revPBE run on CdZn2S2Se (space group Imm2), (100) surface, 6.0 Å film finished: conduction band minimum below the vacuum level = 3.35 eV
DFT (PBE) run on B3Al2As5 (space group C2, No. 5), (100) surface plane, 4.1 Å film finished: conduction band minimum below the vacuum level = 4.28 eV
DFT (LDA) run on Sc2S2Se (space group I-4m2, No. 119), (100) surface plane, 5.7 Å film finished: conduction band minimum below the vacuum level = 5.55 eV
DFT (PBEsol) run on SnSiO4 (space group I-4), (100) surface, 5.3 Å film finished: conduction band minimum below the vacuum level = 5.24 eV